First-principles data

orthorhombic MoAs2O6 [Fmm2]
functional: r²SCAN+rVV10
formation enthalpy: -1.64 eV per atom

trigonal Co2Mn(10-11) surface [P-3m1]
functional: r²SCAN
work function: 4.12 eV

cubic Pd2ScSb [Fm-3m]
functional: r²SCAN
mean atomic volume: 17.7 Å3/atom

hexagonal ZnAgBa(10-12) surface [P63/mmc]
functional: r²SCAN
work function: 2.65 eV

rhombohedral La4SiO2 [R-3m]
functional: r²SCAN
formation enthalpy: -1.77 eV per atom

orthorhombic Ir3Si4 [Pnma]
functional: r²SCAN
modulus of rigidity: 109 GPa
Young's modulus: 280 GPa

tetragonal Pt2Fe [I41/amd]
functional: r²SCAN
max. atomic moment: 3.41 μB
magnetization: 1.08 T
magnitude of the spin polarization at the Fermi level: 32 %
lowest energy among non-FM spin configurations, referenced to FM: 13 meV per magnetic atom

LiDy2Ir2 [Immm]
functional: r²SCAN
modulus of rigidity: 37 GPa
Young's modulus: 98 GPa